Within WC, B2 IrAl is found to have a V/N of 13.4 Å3/atom.

Measurements on CoNi (Fm-3m) find an ordered moment of 1.8 μB (for Co, neutron diffraction). Within DFT-PBEsol, CoNi (#166) is found to have a mean density of states in a window of roughly ±0.2 eV centred on E$_{F}$ of 1.069 states/eV per atom, a mean carrier speed at the Fermi energy of 3.519 10⁵ m/s, an electron spin polarization in an energy window around E$_{F}$ of -71.64 % and a maximum atom-resolved spin moment of 1.730 μ_B.